First-principles data

1. triclinic C4H12F4O2Se2Sn2 (P-1, triclinic): rVV10 lowest q = 0 optical phonon frequency ν_opt (minus sign if imaginary) 51.65 cm-1
2. Sr2CuPd3P4 (P-4m2): PET-OMat-S (machine-learned potential) lowest q = 0 optical phonon frequency ν_opt (minus sign if imaginary) 53.77 cm-1
3. Ag2CdGeTe3Se (Cm): MACE-MPA-0 (machine-learned potential) lowest q = 0 optical phonon frequency ν_opt (minus sign if imaginary) 31.64 cm-1
4. rhombohedral ordered In0.5Ga0.5Sb (R-3m, rhombohedral): SevenNet-l3i5 (machine-learned potential) lowest q = 0 optical phonon frequency ν_opt (minus sign if imaginary) 31.58 cm-1
5. rhombohedral PbGeS2O8 (R-3m, rhombohedral): MACE-MPA-0 (machine-learned potential) lowest q = 0 optical phonon frequency ν_opt (minus sign if imaginary) -73.32 cm-1
6. hexagonal GaBN2 (P-6m2, hexagonal): PET-MAD-S 1.6+D3(BJ) (machine-learned potential) lowest q = 0 optical phonon frequency ν_opt (minus sign if imaginary) -222.5 cm-1
7. monoclinic C38H22 (P21/c, monoclinic), at 2 gigapascals: PET-MAD-S 1.6+D3(BJ) (machine-learned potential) lowest q = 0 optical phonon frequency ν_opt (minus sign if imaginary) 39.67 cm-1
8. Na2MgTiS4 (I-42m): DFT-PBEsol lowest q = 0 optical phonon frequency ν_opt (minus sign if imaginary) 80.96 cm-1, average ε∞ 5.880, n∞ (orientational average) 2.425
9. rhombohedral Mn6NO (R-3, rhombohedral): SevenNet-l3i5 (machine-learned potential) (remark: not the ground state) lowest q = 0 optical phonon frequency ν_opt (minus sign if imaginary) 132.0 cm-1
10. orthorhombic ordered ScZr3As0.5P1.5 (Amm2, orthorhombic): PET-OMAD-S (machine-learned potential) lowest q = 0 optical phonon frequency ν_opt (minus sign if imaginary) 66.00 cm-1
11. Mo2IrCo (P4/mmm): DFT-PBEsol lowest q = 0 optical phonon frequency ν_opt (minus sign if imaginary) 144.3 cm-1
12. orthorhombic KTl3I4 (Cmmm, orthorhombic): DFT (LDA) lowest q = 0 optical phonon frequency ν_opt (minus sign if imaginary) 15.34 cm-1
13. triclinic C10H20N6NiO8S2 (P-1, triclinic), at 0.5 gigapascals: rVV10 lowest q = 0 optical phonon frequency ν_opt (minus sign if imaginary) 72.22 cm-1
14. CsRbPdGe2 (P-6m2): DFT-r2SCAN lowest q = 0 optical phonon frequency ν_opt (minus sign if imaginary) 15.32 cm-1
15. tetragonal MgZrHg (P4/nmm, tetragonal): PET-MAD-S 1.6 (machine-learned potential) (remark: doubtful: it relaxed to a cell whose proportions differ from the given one's by over 8%) lowest q = 0 optical phonon frequency ν_opt (minus sign if imaginary) 52.95 cm-1
16. GaAlPAs (Pmm2), at 6 GPa: DFT-PBEsol lowest q = 0 optical phonon frequency ν_opt (minus sign if imaginary) 79.27 cm-1
17. Cs2GeI4 (I4/mmm): DFT-r2SCAN lowest q = 0 optical phonon frequency ν_opt (minus sign if imaginary) -46.21 cm-1
18. monoclinic C2H8CdI2N4Te2 (P21/c, monoclinic): SevenNet-l3i5+D3(BJ) (machine-learned potential) lowest q = 0 optical phonon frequency ν_opt (minus sign if imaginary) 14.34 cm-1
19. tetragonal Zr2GeP3 (P-4m2, tetragonal): DFT-PBEsol lowest q = 0 optical phonon frequency ν_opt (minus sign if imaginary) 80.50 cm-1
20. trigonal Y2Pt3PdZn2 (P3m1, trigonal): DFT-PBEsol lowest q = 0 optical phonon frequency ν_opt (minus sign if imaginary) 60.10 cm-1
21. monoclinic Au7Al3 (C2/m, monoclinic): MACE-MPA-0 (machine-learned potential) lowest q = 0 optical phonon frequency ν_opt (minus sign if imaginary) 32.59 cm-1
22. C8O4Te2 (Pnnm), +2% biaxial strain in the (001) plane: rVV10 lowest q = 0 optical phonon frequency ν_opt (minus sign if imaginary) 21.56 cm-1
23. tetragonal W4NbMo5 (P4/mmm, tetragonal): PET-OMat-S (machine-learned potential) lowest q = 0 optical phonon frequency ν_opt (minus sign if imaginary) 56.07 cm-1
24. tetragonal Co2NiSn (P4/mmm, tetragonal): MACE-MPA-0 (machine-learned potential) (remark: doubtful: it relaxed to a cell whose proportions differ from the given one's by over 8%) lowest q = 0 optical phonon frequency ν_opt (minus sign if imaginary) 102.2 cm-1
25. tetragonal K2CaBr4 (I4/mmm, tetragonal): PET-OMat-S (machine-learned potential) lowest q = 0 optical phonon frequency ν_opt (minus sign if imaginary) -35.24 cm-1
26. monoclinic Cu2CaSiS3Se (Cm, monoclinic): MACE-MPA-0 (machine-learned potential) lowest q = 0 optical phonon frequency ν_opt (minus sign if imaginary) 64.69 cm-1
27. SrPtSn3 (I4mm): PET-OMat-S (machine-learned potential) lowest q = 0 optical phonon frequency ν_opt (minus sign if imaginary) 50.29 cm-1
28. Na2GeI4 (I4/mmm): DFT-PBEsol lowest q = 0 optical phonon frequency ν_opt (minus sign if imaginary) -60.63 cm-1
29. CsCl-type AgSc, (001) biaxial strain, ε = +1%: DFT-r2SCAN lowest q = 0 optical phonon frequency ν_opt (minus sign if imaginary) 161.9 cm-1
30. Mn5Al (Cmmm): DFT-PBEsol lowest q = 0 optical phonon frequency ν_opt (minus sign if imaginary) 178.1 cm-1
31. Pb3SSe2 (P-3m1), +1.5% biaxial strain in the (0001) plane: DFT-r2SCAN lowest q = 0 optical phonon frequency ν_opt (minus sign if imaginary) -25.55 cm-1
32. tetragonal YCrCo6 (P4/mmm, tetragonal): PET-OMat-S (machine-learned potential) lowest q = 0 optical phonon frequency ν_opt (minus sign if imaginary) 86.68 cm-1